GGA-PBE run on AlGa5P6 (space group Cm), (010) surface plane, 17.5 Å thin film finished: valence band maximum below the vacuum level = 5.39 eV
LAK run on GeSiN2O (space group Cm), neutral Ge vacancy, under -2.25% of biaxial strain in the (100) plane (on the ordered crystal's own axes), 30-atom cell finished: cell spin magnetic moment = 4 μ_B, maximum local spin moment = 0.649 μ_B
PBE0@PBE run on orthorhombic Sb2Se3 (space group Pnma) finished: theoretical energy gap = 1.88 eV [observed: band gap = 1.2 eV (orthorhombic)]
PBE0 run on ScAlN2 (space group P4/mmm), (110) surface plane, 17.2 Å thin film finished: theoretical lowest direct band-gap energy E_dir = 2.893 eV
HSE06@PBE run on Cd2HgCl6 (space group C2/m), atomically thin sheet, number of layers: 1 finished: electron affinity χ = 4.44 eV
HSE06@PBE run on CaCl2 (space group Fm-3m), (111) surface plane, 7.6 Å thin film finished: electron affinity χ = 1.87 eV
AM05 run on TiReSi (space group P31m), Mo_Re defect, substituted fraction x = 1/9 (remark: doubtful: it includes the strain energy of another functional's geometry) finished: substitution energy = 0.44 eV
DFT-LDA run on fcc Co, (110) surface plane, 3.7 Å thin film finished: work function = 4.20 eV [observed: Co (fcc, Fm-3m): work function = 5 eV]
revPBE+D3(BJ) run on SrCdSi3 (space group I4mm), (100) surface plane, 9.3 Å thin film (remark: doubtful: it includes the strain energy of another functional's geometry) finished: E_surf = 0.92 J/m²
DFT-LDA run on Ge3Si3N8 (space group C2), In_Ge defect (site 2 of 2), substituted fraction x = 1/6 finished: substitution energy = 2.75 eV
PBE+D3(BJ) run on SeS2 (space group C2) finished: directional harmonic mean hole mass ⟨1/mh*⟩⁻¹ = 0.457 m_0
PW91 run on WMoO6 (space group P4mm), Ta substituting for Mo, 1 in 4 finished: theoretical largest Eg near the Fermi energy = 0.573 eV, theoretical occupied-unoccupied gap = 0.000 eV
TPSS run on ferroelectric LiTaO3, (11-20) surface plane, 10.4 Å thin film (remark: doubtful: it includes the strain energy of another functional's geometry) finished: E_surf = 1.22 J/m²
PET-MAD-S 1.6 (machine-learned potential) run on AlB2-type YB2 (space group P6/mmm), (11-20) surface, 11.5 Å film finished: E_surf = 2.18 J/m²
RPBE run on Li5Mg (space group P-62m), (10-10) surface plane, 9.1 Å thin film finished: theoretical energy gap = 0.00 eV
GGA-PBEsol run on Mg3VN3 (space group Cmcm), S_N defect (5-fold site), substituted fraction x = 1/12 finished: unit-cell parameter a = 7.986 Å, b lattice parameter = 9.594 Å, c-axis length = 4.509 Å, average distance from the dopant site to its nearest neighbor = 2.185 Å, atomic volume change ΔΩ/Ω0 = 4.548 %